Relaxed structures from a DFT study of Si on Al's site next to a vacancy of Al in AlAs (F-43m)

They can include metastable forms and reference structures, such as a clean host or a free molecule. Learned potentials proposed many of the starting structures, and made any amorphous part.

A periodic cell (Al126As128Si), relaxed in r2SCAN:
255
Lattice="-11.3575 11.3575 11.3575 11.3575 -11.3575 11.3575 11.3575 11.3575 -11.3575" pbc="T T T"
As 12.776 7.104 -7.102
As 9.938 9.938 -7.099
As 7.102 12.78 -7.1
Al 8.52 8.516 -5.681
Al 11.355 11.357 -5.676
As 4.26 7.095 -4.261
As 9.941 7.095 -4.261
As 7.099 9.937 -4.261
As 9.935 12.775 -4.251
Al 2.841 5.683 -2.832
Al 8.522 5.676 -2.841
Al 14.199 5.672 -2.843
Al 5.684 8.513 -2.845
Al 11.356 8.518 -2.837
Al 8.512 11.355 -2.832
Al 5.676 14.196 -2.842
As 12.782 1.418 -1.417
As 18.453 1.418 -1.421
As 4.263 4.259 -1.419
As 9.942 4.254 -1.424
As 15.62 4.26 -1.419
As 1.425 7.116 -1.404
As 7.1 7.096 -1.421
As 12.774 7.092 -1.421
As 4.261 9.939 -1.429
As 9.931 9.934 -1.413
As 7.084 12.778 -1.408
As 4.258 15.616 -1.419
Al 11.362 -0.002 0.004
Al 2.843 2.834 -0.003
Al 8.518 2.842 0.002
Al 14.201 2.843 0.006
Al 0.012 5.681 0.007
Al 5.681 5.682 0.003
Al 11.349 5.681 0.005
Al 2.872 8.519 0.011
Al 8.507 8.518 0.01
Al 14.195 8.516 0
Al 5.682 11.334 0.005
Al 0.012 11.391 0.001
Al 11.356 11.354 0.003
Al 2.813 14.211 -0.014
Al 8.519 14.193 0.004
As 7.102 -1.417 1.418
As 12.778 -1.422 1.424
As 18.455 -1.42 1.419
As -1.42 1.42 1.418
As 4.264 1.419 1.419
As 9.938 1.422 1.42
As 15.622 1.421 1.42
As 1.425 4.256 1.422
As 7.095 4.261 1.422
As 12.773 4.262 1.422
As -1.38 7.123 1.435
As 4.271 7.104 1.429
As 9.924 7.097 1.427
As 7.082 9.931 1.437
As 12.774 9.933 1.423
As 4.224 12.768 1.429
As 9.936 12.775 1.423
As 1.418 15.636 1.409
As 7.084 15.606 1.418
As 1.413 21.298 1.412
As 1.48 10.003 1.455
Al 5.68 -2.835 2.84
Al 11.355 -2.841 2.841
Al 2.838 0 2.835
Al 8.518 0.003 2.842
Al 14.195 0.005 2.84
Al 19.875 -0.002 2.836
Al 0.005 2.835 2.842
Al 5.675 2.844 2.848
Al 17.043 2.845 2.838
Al 11.343 2.853 2.843
Al -2.817 5.691 2.846
Al 2.868 5.669 2.848
Al 14.194 5.682 2.841
Al 11.347 8.52 2.842
Al 8.51 11.359 2.839
Al 0.012 14.197 2.806
Al -2.832 17.029 2.834
Al 2.841 17.047 2.838
Al -0.006 19.878 2.83
Al 8.474 5.709 2.857
Al 0.049 8.545 2.884
Al 5.591 8.595 2.888
Si 2.914 11.346 2.852
Al 5.682 14.193 2.863
As 1.479 12.743 4.194
As 7.099 -4.256 4.26
As 12.776 -4.262 4.26
As 4.261 -1.417 4.26
As 9.938 -1.418 4.26
As 15.618 -1.42 4.257
As 1.42 1.416 4.261
As 7.098 1.42 4.26
As 12.771 1.428 4.257
As -1.409 4.26 4.264
As 4.271 4.26 4.277
As 9.915 4.277 4.257
As 15.618 4.263 4.257
As 1.412 7.049 4.25
As -4.251 7.1 4.261
As 7.031 7.127 4.268
As 12.771 7.101 4.259
As -1.42 9.939 4.257
As 4.019 9.887 4.312
As 9.924 9.936 4.261
As -4.257 12.776 4.259
As 7.083 12.761 4.266
As -1.399 15.602 4.254
As 4.261 15.626 4.258
As -4.253 18.449 4.258
Al 5.592 11.311 5.601
Al 5.684 -5.672 5.685
Al 11.355 -5.681 5.679
Al 2.84 -2.835 5.68
Al 8.52 -2.836 5.682
Al 14.197 -2.84 5.675
Al 5.681 0.004 5.685
Al 11.352 0.009 5.677
Al 17.038 0 5.675
Al -2.836 2.838 5.683
Al 2.837 2.844 5.681
Al 14.193 2.846 5.675
Al 8.495 2.861 5.682
Al -5.676 5.679 5.678
Al 0.021 5.663 5.715
Al 11.34 5.689 5.677
Al 5.584 5.76 5.745
Al -2.831 8.51 5.688
Al 8.478 8.524 5.674
Al 14.192 8.518 5.68
Al 0.045 11.317 5.651
Al -5.677 11.355 5.68
Al 11.346 11.355 5.677
Al -2.827 14.188 5.672
Al 2.872 14.187 5.678
Al 8.507 14.188 5.679
Al -5.674 17.031 5.677
Al 0.006 17.036 5.675
As 4.064 7.221 6.973
As 7.1 -7.095 7.101
As 12.774 -7.096 7.105
As 4.26 -4.256 7.103
As 9.941 -4.256 7.102
As 1.419 -1.42 7.102
As 7.105 -1.418 7.106
As 12.776 -1.416 7.094
As 4.26 1.421 7.101
As 9.927 1.43 7.093
As 15.616 1.423 7.092
As 1.436 4.25 7.127
As -4.259 4.259 7.1
As 7.067 4.284 7.088
As 12.771 4.268 7.091
As -7.097 7.099 7.098
As -1.415 7.09 7.108
As 9.916 7.106 7.091
As -4.252 9.937 7.097
As 7.031 9.93 7.07
As 12.771 9.939 7.097
As -7.097 12.777 7.099
As -1.382 12.764 7.075
As 4.273 12.769 7.093
As 9.924 12.77 7.1
As -4.249 15.609 7.095
As 1.425 15.602 7.081
As 1.406 9.954 7.152
Al 5.582 8.452 8.434
Al 8.523 -5.677 8.522
Al 5.684 -2.837 8.525
Al 11.364 -2.835 8.519
Al 2.842 0.002 8.519
Al 8.527 0.006 8.526
Al 14.199 0.002 8.508
Al 0.006 2.836 8.524
Al 5.678 2.851 8.519
Al 11.345 2.853 8.506
Al -2.837 5.673 8.524
Al 2.904 5.72 8.476
Al 8.492 5.685 8.512
Al 14.191 5.682 8.515
Al -5.676 8.519 8.518
Al 0.021 8.482 8.535
Al 11.34 8.521 8.508
Al 8.473 11.341 8.488
Al -2.817 11.352 8.507
Al 2.869 11.352 8.529
Al -5.674 14.194 8.517
Al 0.011 14.191 8.516
Al 5.681 14.195 8.516
As 9.942 -7.094 9.944
As 7.11 -4.255 9.947
As 4.259 -1.421 9.941
As 1.42 1.413 9.945
As 7.097 1.42 9.937
As 12.775 1.431 9.919
As -1.42 4.254 9.943
As 4.254 4.258 9.94
As 9.928 4.268 9.93
As -4.259 7.097 9.939
As 1.437 7.071 9.947
As 7.066 7.11 9.911
As 12.771 7.106 9.929
As -7.097 9.94 9.935
As -1.409 9.933 9.937
As 4.271 9.921 9.936
As 9.914 9.941 9.921
As -4.245 12.774 9.928
As 9.959 -1.414 9.954
Al 8.51 2.848 11.349
Al 5.677 5.679 11.345
Al 11.344 5.692 11.344
Al 8.494 8.515 11.335
Al 11.343 11.354 11.345
Al 8.518 -8.519 11.356
Al 5.684 -5.676 11.361
Al 8.532 -2.832 11.368
Al 5.678 0.002 11.358
Al 2.841 2.841 11.357
Al -5.681 5.682 11.358
Al 0.006 5.673 11.361
Al -8.523 8.523 11.351
Al -2.836 8.514 11.36
Al 2.837 8.517 11.353
Al 5.675 11.349 11.353
Al -5.672 11.359 11.352
As 7.113 -7.088 12.781
As 4.26 -4.259 12.778
As 7.1 -1.419 12.779
As 4.258 1.417 12.781
As 9.932 1.425 12.772
As 1.42 4.253 12.784
As 7.096 4.261 12.777
As -7.099 7.105 12.774
As -1.422 7.091 12.78
As 4.26 7.097 12.776
As 9.926 7.105 12.767
Al 5.68 -2.84 14.2
Al 2.837 -0.002 14.199
Al 8.516 0.002 14.196
Al -0.001 2.837 14.201
Al 5.678 2.839 14.195
Al -2.845 5.672 14.199
Al 2.842 5.678 14.195
Al 5.68 8.513 14.193
As 4.259 -1.422 15.619
As 1.417 1.418 15.622
As -1.426 4.254 15.62
As 4.259 4.257 15.619
Al 2.837 2.84 17.04
Al 2.836 -0.001 19.872
Al -0.008 2.835 19.874
As 1.415 1.418 21.293

A periodic cell (Al126As128Si), relaxed in HSE06:
255
Lattice="-11.3653 11.3653 11.3653 11.3653 -11.3653 11.3653 11.3653 11.3653 -11.3653" pbc="T T T"
Al 8.525 11.363 -8.526
As 12.785 7.108 -7.106
As 9.945 9.944 -7.103
As 7.107 12.787 -7.104
Al 8.527 8.521 -5.685
Al 11.363 11.365 -5.679
As 4.263 7.1 -4.264
As 9.949 7.099 -4.264
As 7.105 9.944 -4.264
As 9.942 12.783 -4.252
As 7.103 15.624 -4.259
Al 2.844 5.686 -2.833
Al 8.529 5.679 -2.843
Al 14.209 5.675 -2.845
Al 5.688 8.517 -2.847
Al 11.363 8.523 -2.838
Al 8.518 11.362 -2.833
Al 5.68 14.203 -2.842
As 12.793 1.417 -1.418
As 18.467 1.419 -1.42
As 4.267 4.261 -1.42
As 9.95 4.256 -1.425
As 15.632 4.261 -1.42
As 1.427 7.122 -1.405
As 7.106 7.1 -1.423
As 12.784 7.096 -1.422
As 4.265 9.945 -1.429
As 9.938 9.941 -1.413
As 7.089 12.786 -1.408
As 4.262 15.623 -1.416
Al 11.372 -0.003 0.005
Al 2.846 2.836 -0.002
Al 8.526 2.843 0.002
Al 14.211 2.844 0.006
Al 0.013 5.685 0.007
Al 5.687 5.684 0.003
Al 11.358 5.683 0.005
Al 2.875 8.525 0.012
Al 8.514 8.523 0.011
Al 14.205 8.521 0
Al 5.686 11.341 0.007
Al 0.012 11.399 0.001
Al 11.365 11.361 0.004
Al 2.812 14.219 -0.012
Al 8.525 14.202 0.005
As 7.107 -1.419 1.42
As 12.788 -1.424 1.425
As 18.469 -1.422 1.422
As -1.419 1.421 1.42
As 4.268 1.42 1.42
As 9.946 1.421 1.42
As 15.634 1.421 1.421
As 1.428 4.26 1.425
As 7.102 4.262 1.423
As 12.783 4.264 1.423
As -1.383 7.128 1.433
As 4.28 7.111 1.43
As 9.932 7.101 1.429
As 7.089 9.937 1.439
As 12.784 9.939 1.424
As 4.225 12.774 1.433
As 9.944 12.782 1.424
As 1.418 15.647 1.411
As 7.089 15.615 1.421
As 1.415 21.312 1.413
As 1.486 10.015 1.456
Al 5.684 -2.837 2.843
Al 2.841 0 2.838
Al 8.525 0.002 2.844
Al 14.206 0.004 2.842
Al 0.007 2.837 2.844
Al 17.055 2.846 2.84
Al 11.352 2.854 2.846
Al -2.818 5.695 2.848
Al 2.883 5.666 2.844
Al 14.204 5.685 2.844
Al 11.356 8.525 2.845
Al 8.518 11.365 2.842
Al 0.012 14.206 2.808
Al -2.833 17.04 2.836
Al 2.843 17.058 2.841
Al -0.005 19.891 2.833
Al 5.681 2.846 2.851
Al 8.48 5.712 2.86
Al 0.04 8.561 2.872
Al 5.598 8.604 2.893
Si 2.92 11.354 2.853
Al 5.686 14.2 2.866
As 1.389 7.035 4.231
As 1.485 12.751 4.192
As 7.105 -4.26 4.263
As 4.263 -1.418 4.264
As 9.945 -1.421 4.262
As 15.629 -1.422 4.26
As 1.422 1.416 4.265
As 7.104 1.42 4.263
As 12.78 1.428 4.26
As -1.41 4.261 4.267
As 4.281 4.264 4.284
As 9.923 4.279 4.26
As 15.629 4.264 4.26
As -4.255 7.104 4.263
As 7.037 7.131 4.272
As 12.781 7.105 4.263
As -1.425 9.947 4.259
As 4.018 9.889 4.317
As 9.933 9.942 4.265
As -4.261 12.786 4.262
As 7.089 12.768 4.27
As -1.399 15.612 4.257
As 4.265 15.636 4.261
As -4.255 18.461 4.261
Al 0.038 11.336 5.645
Al 5.598 11.313 5.602
Al 5.688 -5.677 5.689
Al 11.363 -5.686 5.684
Al 2.842 -2.837 5.685
Al 8.527 -2.839 5.686
Al 14.207 -2.843 5.679
Al 5.685 0.004 5.689
Al 11.36 0.008 5.681
Al 17.049 -0.001 5.679
Al -2.839 2.837 5.688
Al 2.84 2.846 5.683
Al 14.203 2.846 5.679
Al 8.501 2.863 5.686
Al -5.68 5.681 5.684
Al 0.013 5.656 5.73
Al 11.349 5.692 5.682
Al -2.835 8.516 5.691
Al 8.485 8.529 5.678
Al 14.203 8.522 5.685
Al -5.682 11.363 5.683
Al 11.356 11.362 5.681
Al -2.83 14.2 5.676
Al 2.875 14.195 5.682
Al 8.514 14.196 5.684
Al -5.678 17.042 5.68
Al 0.006 17.047 5.679
Al 5.589 5.771 5.759
As 4.057 7.245 6.961
As 7.107 -7.101 7.107
As 12.784 -7.102 7.111
As 4.263 -4.26 7.107
As 9.949 -4.26 7.107
As 1.42 -1.421 7.108
As 7.11 -1.419 7.111
As 12.785 -1.418 7.098
As 4.263 1.423 7.106
As 9.934 1.43 7.097
As 15.627 1.423 7.097
As 1.442 4.253 7.135
As 7.074 4.288 7.092
As 12.781 4.27 7.097
As -7.102 7.102 7.105
As -1.421 7.093 7.114
As 9.924 7.11 7.097
As -4.256 9.943 7.103
As 7.037 9.935 7.076
As 12.781 9.944 7.102
As -7.102 12.785 7.104
As -1.384 12.775 7.079
As 4.28 12.777 7.096
As 9.932 12.778 7.106
As -4.252 15.62 7.1
As 1.427 15.612 7.085
As 1.385 9.979 7.174
Al 5.588 8.448 8.436
Al 8.53 -5.681 8.528
Al 5.687 -2.839 8.53
Al 11.372 -2.838 8.525
Al 2.844 0.002 8.525
Al 8.533 0.006 8.532
Al 14.209 0 8.514
Al 0.007 2.837 8.531
Al 5.683 2.855 8.524
Al 11.353 2.854 8.511
Al -2.843 5.674 8.533
Al 2.916 5.732 8.474
Al 8.5 5.688 8.519
Al 14.201 5.683 8.524
Al -5.68 8.523 8.525
Al 11.349 8.525 8.515
Al 8.48 11.347 8.494
Al -2.819 11.359 8.512
Al 2.884 11.364 8.542
Al -5.677 14.204 8.523
Al 0.013 14.201 8.522
Al 5.687 14.204 8.523
Al 0.012 8.477 8.552
As 4.262 -1.422 9.947
As 7.102 1.421 9.943
As 12.784 1.43 9.925
As 4.258 4.263 9.944
As 9.936 4.27 9.937
As -4.263 7.101 9.948
As 7.073 7.115 9.918
As 12.781 7.11 9.937
As -7.101 9.946 9.943
As -1.411 9.939 9.946
As 4.28 9.923 9.943
As 9.923 9.947 9.928
As -4.246 12.782 9.934
As 9.951 -7.099 9.951
As 7.114 -4.259 9.952
As 9.966 -1.415 9.96
As 1.421 1.413 9.952
As -1.421 4.255 9.951
As 1.442 7.071 9.954
Al 8.501 8.521 11.344
Al 8.526 -8.525 11.364
Al 5.689 -5.681 11.368
Al 8.535 -2.835 11.373
Al 5.681 0.003 11.365
Al 2.844 2.844 11.363
Al 8.516 2.85 11.357
Al -5.686 5.684 11.369
Al 0.007 5.676 11.37
Al 5.683 5.683 11.352
Al 11.353 5.696 11.352
Al -8.528 8.528 11.36
Al -2.839 8.519 11.37
Al 2.84 8.524 11.36
Al -5.675 11.367 11.36
Al 5.681 11.356 11.361
Al 11.352 11.361 11.353
As 7.119 -7.093 12.79
As 4.264 -4.263 12.787
As 7.104 -1.42 12.786
As 4.26 1.418 12.788
As 9.938 1.426 12.781
As 1.421 4.254 12.793
As 7.102 4.264 12.786
As -7.104 7.109 12.784
As -1.423 7.094 12.789
As 4.263 7.101 12.784
As 9.934 7.11 12.776
Al 5.683 -2.842 14.209
Al 2.839 -0.002 14.209
Al 8.519 0.003 14.203
Al 0 2.837 14.211
Al 5.681 2.842 14.204
Al -2.847 5.674 14.21
Al 2.844 5.682 14.204
Al -0.002 8.52 14.207
Al 5.685 8.518 14.203
As 4.262 -1.423 15.63
As 1.419 1.418 15.633
As -1.427 4.255 15.631
As 4.262 4.26 15.629
As 1.42 7.099 15.628
Al 2.84 2.842 17.052
Al 2.839 -0.002 19.887
Al -0.007 2.836 19.889
As 1.418 1.419 21.308

A periodic cell (Al126As128Si, net moment 2 μB), relaxed in HSE06:
255
Lattice="-11.3653 11.3653 11.3653 11.3653 -11.3653 11.3653 11.3653 11.3653 -11.3653" pbc="T T T"
Al 8.525 11.364 -8.526
As 12.785 7.109 -7.106
As 9.945 9.944 -7.103
As 7.107 12.788 -7.105
Al 8.526 8.521 -5.685
Al 11.363 11.365 -5.679
As 4.263 7.099 -4.264
As 9.948 7.099 -4.264
As 7.104 9.944 -4.264
As 9.941 12.783 -4.253
As 7.103 15.625 -4.26
Al 2.844 5.686 -2.833
Al 8.529 5.679 -2.843
Al 14.209 5.675 -2.845
Al 5.688 8.517 -2.847
Al 11.363 8.523 -2.838
Al 8.518 11.362 -2.833
Al 5.68 14.204 -2.843
As 18.467 1.419 -1.421
As 4.267 4.261 -1.42
As 9.951 4.256 -1.426
As 15.632 4.262 -1.42
As 1.427 7.122 -1.405
As 7.106 7.1 -1.423
As 12.783 7.096 -1.422
As 4.264 9.946 -1.43
As 9.938 9.941 -1.414
As 7.089 12.787 -1.409
As 4.261 15.624 -1.418
Al 11.372 -0.003 0.003
Al 2.845 2.837 -0.001
Al 8.526 2.843 0.001
Al 14.21 2.843 0.005
Al 0.013 5.686 0.007
Al 5.685 5.685 0.003
Al 11.358 5.683 0.005
Al 2.875 8.525 0.012
Al 8.514 8.523 0.009
Al 14.205 8.52 0
Al 5.686 11.342 0.005
Al 0.013 11.398 0.002
Al 11.365 11.361 0.004
Al 2.812 14.22 -0.013
Al 8.525 14.202 0.005
As 7.107 -1.419 1.419
As 12.787 -1.423 1.425
As 18.469 -1.421 1.422
As -1.419 1.422 1.42
As 4.268 1.42 1.419
As 9.946 1.421 1.42
As 15.633 1.423 1.422
As 1.428 4.262 1.426
As 7.102 4.262 1.422
As 12.783 4.263 1.422
As -1.378 7.129 1.437
As 4.278 7.111 1.431
As 9.931 7.101 1.429
As 7.089 9.938 1.437
As 12.784 9.939 1.424
As 4.226 12.776 1.43
As 9.944 12.783 1.424
As 1.418 15.647 1.411
As 7.089 15.616 1.42
As 1.415 21.313 1.413
As 1.487 10.014 1.458
Al 5.684 -2.837 2.842
Al 11.363 -2.844 2.842
Al 2.84 0 2.837
Al 8.525 0.003 2.843
Al 14.206 0.004 2.842
Al 0.006 2.838 2.844
Al 5.681 2.845 2.849
Al 17.055 2.847 2.84
Al 11.351 2.854 2.845
Al -2.817 5.696 2.848
Al 2.878 5.671 2.848
Al 14.204 5.685 2.843
Al 11.355 8.525 2.845
Al 8.517 11.366 2.841
Al 0.013 14.205 2.809
Al -2.833 17.04 2.836
Al 2.843 17.059 2.841
Al -0.006 19.892 2.833
Al 8.479 5.713 2.859
Al 0.049 8.557 2.882
Al 5.597 8.608 2.889
Si 2.922 11.356 2.851
Al 5.686 14.202 2.865
As 1.487 12.749 4.193
As 7.104 -4.26 4.263
As 4.263 -1.418 4.263
As 9.945 -1.42 4.263
As 15.629 -1.422 4.26
As 1.422 1.416 4.265
As 7.104 1.42 4.263
As 12.78 1.429 4.26
As -1.41 4.262 4.268
As 4.277 4.262 4.281
As 9.922 4.279 4.26
As 15.629 4.265 4.26
As 1.408 7.048 4.253
As -4.255 7.105 4.263
As 7.035 7.134 4.269
As 12.781 7.105 4.262
As -1.421 9.946 4.261
As 4.021 9.893 4.314
As 9.931 9.942 4.265
As -4.26 12.785 4.262
As 7.089 12.77 4.268
As -1.399 15.612 4.257
As 4.264 15.637 4.261
As -4.255 18.461 4.261
Al 0.049 11.325 5.65
Al 5.597 11.318 5.599
Al 5.688 -5.677 5.689
Al 11.363 -5.685 5.684
Al 2.842 -2.837 5.684
Al 8.527 -2.839 5.686
Al 14.207 -2.843 5.679
Al 5.685 0.004 5.689
Al 11.36 0.009 5.68
Al 17.049 -0.001 5.679
Al -2.838 2.839 5.687
Al 2.839 2.845 5.684
Al 14.203 2.847 5.679
Al 8.499 2.864 5.686
Al -5.68 5.682 5.683
Al 0.016 5.66 5.726
Al 11.348 5.692 5.681
Al 5.586 5.769 5.748
Al -2.834 8.516 5.691
Al 8.484 8.529 5.678
Al 14.202 8.523 5.684
Al -5.681 11.363 5.683
Al 11.355 11.362 5.682
Al -2.827 14.196 5.677
Al 2.875 14.195 5.682
Al 8.514 14.198 5.684
Al -5.677 17.041 5.681
Al 0.007 17.047 5.679
As 4.058 7.234 6.973
As 7.106 -7.101 7.107
As 12.783 -7.101 7.111
As 4.263 -4.259 7.108
As 9.948 -4.259 7.107
As 1.42 -1.421 7.107
As 7.11 -1.419 7.111
As 12.785 -1.417 7.098
As 4.263 1.422 7.106
As 9.933 1.431 7.097
As 15.626 1.423 7.097
As 1.438 4.251 7.134
As 7.069 4.291 7.091
As 12.78 4.27 7.096
As -7.102 7.102 7.104
As -1.42 7.093 7.114
As 9.923 7.111 7.096
As -4.255 9.944 7.102
As 7.035 9.938 7.073
As 12.781 9.945 7.102
As -7.102 12.785 7.104
As -1.378 12.77 7.077
As 4.278 12.776 7.096
As 9.931 12.778 7.106
As -4.25 15.619 7.099
As 1.427 15.612 7.085
As 1.408 9.954 7.159
Al 5.586 8.459 8.438
Al 8.529 -5.681 8.528
Al 5.688 -2.839 8.531
Al 11.372 -2.837 8.525
Al 2.844 0.002 8.525
Al 8.532 0.006 8.532
Al 14.208 0.001 8.513
Al 0.005 2.835 8.531
Al 5.682 2.854 8.523
Al 11.352 2.855 8.511
Al -2.842 5.675 8.532
Al 2.905 5.725 8.482
Al 8.498 5.689 8.518
Al 14.201 5.684 8.523
Al -5.68 8.524 8.525
Al 0.016 8.481 8.547
Al 11.348 8.526 8.515
Al 8.479 11.348 8.494
Al -2.817 11.359 8.511
Al 2.878 11.359 8.536
Al -5.676 14.204 8.523
Al 0.013 14.2 8.521
Al 5.685 14.204 8.522
As 4.262 -1.422 9.948
As 7.102 1.422 9.943
As 12.783 1.431 9.925
As 4.258 4.262 9.945
As 9.935 4.271 9.936
As -4.262 7.101 9.947
As 7.069 7.116 9.916
As 12.78 7.11 9.937
As -7.101 9.947 9.942
As -1.41 9.939 9.944
As 4.277 9.926 9.945
As 9.922 9.947 9.928
As -4.245 12.782 9.934
As 1.428 12.781 9.945
As 9.951 -7.098 9.951
As 7.115 -4.258 9.954
As 9.966 -1.415 9.96
As 1.421 1.413 9.952
As -1.421 4.256 9.951
As 1.438 7.073 9.956
Al 8.499 8.521 11.343
Al 8.526 -8.525 11.364
Al 5.689 -5.681 11.369
Al 8.538 -2.835 11.376
Al 5.682 0.002 11.365
Al 2.843 2.843 11.364
Al 8.516 2.85 11.357
Al -5.686 5.685 11.368
Al 0.005 5.675 11.371
Al 5.682 5.684 11.352
Al 11.352 5.696 11.352
Al -8.528 8.528 11.36
Al -2.838 8.52 11.368
Al 2.839 8.523 11.362
Al -5.675 11.367 11.359
Al 5.681 11.358 11.362
Al 11.351 11.362 11.353
As 7.12 -7.092 12.79
As 4.264 -4.262 12.787
As 7.105 -1.42 12.787
As 4.261 1.418 12.789
As 9.938 1.426 12.781
As 1.421 4.254 12.794
As 7.102 4.264 12.785
As -7.104 7.11 12.784
As -1.424 7.095 12.789
As 4.263 7.101 12.785
As 9.933 7.11 12.775
Al 5.684 -2.842 14.209
Al 2.839 -0.002 14.209
Al 8.521 0.002 14.205
Al -0.001 2.838 14.211
Al 5.682 2.841 14.205
Al -2.848 5.675 14.21
Al 2.844 5.682 14.205
Al 5.685 8.518 14.203
As 4.262 -1.423 15.63
As 1.418 1.418 15.633
As -1.427 4.256 15.631
As 4.262 4.259 15.629
As 1.42 7.1 15.628
Al 2.84 2.842 17.052
Al 2.839 -0.001 19.887
Al -0.007 2.837 19.889
As 1.417 1.419 21.309
